First-principles data

- Ba4CuPdO6 in C2/m, #12: PET-OMat-S (machine-learned potential) lowest ω_opt(Γ) (< 0 if imaginary) 78.51 cm-1
- Ir2PtCu2Al3 in Cmm2: DFT-PBEsol cell parameter a 5.487 angstrom, lattice constant b 7.167 angstrom, unit-cell parameter c 5.474 angstrom, density 12.15 g/cm3, mean nearest-neighbor separation 2.547 angstrom
- GaAl2N2As in Cm, #8: DFT (LDA) (remark: doubtful: it includes the strain energy of another functional's geometry) formation enthalpy -0.9 eV/atom
- YTi2Ir2 in Fmmm: r2SCAN+SOC electronic DOS in a window of about ±0.4 eV centered on the Fermi energy 0.817 states/eV per atom
- Ca4SbCl5 in Immm, #71: BLYP V/N 30 A^3/atom
- AlB5N6 in P3m1, #156, at 10 GPa: DFT-r2SCAN (V − V0)/V0 -2.770 %
- RbGaGeBr2Cl4 in C2, #5: DFT-r2SCAN directionally averaged hole effective mass (harmonic mean) 3.634 m₀, maximum phonon frequency at Γ (simulation cell) 263.9 cm-1
- BaNi2Sn2O7 in I4/mmm, #139: rigid-ion Morse (force field) (remark: not the ground state) C44 90.83 GPa, VRH Poisson's ratio 0.262, longitudinal sound speed in the polycrystalline material 6.381 km/s, speed of sound (shear waves, polycrystal) 3.627 km/s, Debye temperature from elastic constants 521.6 K